Crystal & Space group & System & Functional & Remark & Result \\
\hline
orthorhombic Hf0.5Zr0.5O2 between TiN(111) electrodes with 5.6 more O per nm² & - & Ti atom (bonded to 1 O at 1.92 Å and 4 N at 2.00 to 2.29 Å; bonded to the added N; in the electrode's outer plane that the polarization points away from) at interstitial N (1.4 Å outside the electrode's outer plane that the polarization points away from) in a stack & LAK ΔSCF on r2SCAN geometries & atoms' shifts narrowly missed their lab check; one small model of the interface; the oxide has a head-to-head domain wall; includes a wider rearrangement of the stack; atoms move off their sites & Ti 2p core-level shift relative to the same atom in the defect-free structure -0.12 eV \\
rutile TiO2 & P42/mnm & Sc on Ti's site, charge -1, atom: Ti with 6 O at 1.90 to 2.00 Å, 3.0 Å from the defect & PBEsol ΔSCF on r2SCAN geometries & such values missed their lab check, which had only other elements & Ti 2p core-level shift relative to the perfect crystal -0.13 eV \\
2H-MoS₂ & - & F_S–Ti_Mo pair, 2H polytype, at the measured lattice, charge -1, atom: Ti with 1 F at 2.17 Å and 5 S at 2.39 to 2.40 Å, part of the defect & PBEsol ΔSCF on r2SCAN geometries & such values missed their lab check, which had only other elements & Ti 2p core-level binding energy shift relative to substitutional Ti on the Mo site in charge state -2 0.71 eV \\
4H-SiC & - & Sc_Si–Ti_Si pair, 4H polytype, charge -1, on the Si site with 4 C at 1.88 to 1.89 Å, atom: Ti with 4 C at 1.92 to 2.03 Å, part of the defect & HSE06 ΔSCF on r2SCAN geometries & such values missed their lab check, which had only other elements & Ti 2p core-level binding energy shift relative to substitutional Ti on the Si site in charge state 0 -0.64 eV \\
zircon-type HfSiO₄ & - & N_O–Ti_Hf pair, charge +1, atom: Ti with 7 O at 1.93 to 2.47 Å and 1 N at 2.16 Å, part of the defect & HSE06 ΔSCF on r2SCAN geometries & such values missed their lab check, which had only other elements & Ti 2p core-level binding energy shift relative to substitutional Ti on the Hf site in charge state 0 -0.31 eV \\
tetragonal SrTiO₃ & I4/mcm & Ir_Ti, charge -1, atom: Ti with 6 O at 1.88 to 1.98 Å, 3.9 Å from the defect & HSE06 ΔSCF on r2SCAN geometries & such values missed their lab check, which had only other elements & Ti 2p core-level shift relative to the perfect crystal -0.44 eV \\
m-HfO₂ & - & In_Hf–Ti_Hf pair, charge -1, atom: Ti with 7 O at 1.83 to 2.40 Å, part of the defect & r2SCAN ΔSCF & such values missed their lab check, which had only other elements & Ti 2p core-level binding energy shift relative to substitutional Ti on the Hf site in charge state 0 -0.31 eV; Ti 2p initial-state CLS vs. Ti_Hf (q = 0) -0.38 eV; final-state component of the Ti 2p CLS (vs. Ti_Hf with q = 0) 0.07 eV \\
monoclinic ZrO₂ & - & Hf_Zr–Ti_Zr pair, charge 0, atom: Ti with 7 O at 1.88 to 2.34 Å, part of the defect & r2SCAN ΔSCF & such values missed their lab check, which had only other elements & Ti 2p core-level binding energy shift relative to substitutional Ti on the Zr site in charge state 0 0.00 eV; Ti 2p initial-state CLS vs. Ti_Zr (q = 0) 0.00 eV; final-state component of the Ti 2p CLS (vs. Ti_Zr with q = 0) 0.00 eV \\
HfZrO₄ & Pc & C_O–Ti_Hf pair, polar orthorhombic phase, Hf and Zr in alternate (001) planes, charge +2, on the O site with 2 Hf at 2.04 to 2.13 Å and 1 Zr at 2.17 Å, atom: Ti with 6 O at 1.95 to 2.21 Å and 1 C at 1.98 Å, part of the defect & r2SCAN ΔSCF & such values missed their lab check, which had only other elements & Ti 2p core-level binding energy shift relative to substitutional Ti on the Hf site in charge state 0 -1.30 eV; Ti 2p initial-state CLS vs. Ti_Hf (q = 0) -1.36 eV; final-state component of the Ti 2p CLS (vs. Ti_Hf with q = 0) 0.06 eV \\
beta-Ga₂O₃ & C2/m & Ca_Ga–Ti_Ga pair, charge 0, on the Ga site with 6 O at 1.94 to 2.07 Å, atom: Ti with 6 O at 1.81 to 2.11 Å, part of the defect & r2SCAN ΔSCF & such values missed their lab check, which had only other elements & Ti 2p core-level binding energy shift relative to substitutional Ti on the Ga site in charge state +1 -0.56 eV; Ti 2p initial-state CLS vs. Ti_Ga (q = +1) -0.66 eV; final-state component of the Ti 2p CLS (vs. Ti_Ga with q = +1) 0.10 eV \\
m-phase HfO₂(001) contacted on both sides by Ti₃AlC(001) & - & Ti atom (bonded to 1 C at 2.08 Å, 4 Al at 2.77 to 2.92 Å and 4 Ti at 2.88 to 2.98 Å; 3.3 Å from the defect's centre; 4.1 Å into the electrode from the electrode's outer plane) at Cl on C's site (0.8 Å into the electrode from the electrode's outer plane) in a stack & LAK ΔSCF on r2SCAN geometries & atoms' shifts narrowly missed their lab check; one small model of the interface; includes a wider rearrangement of the stack; the stack's own moments are left out & Ti 2p core-level shift relative to the same atom in the defect-free structure -0.19 eV \\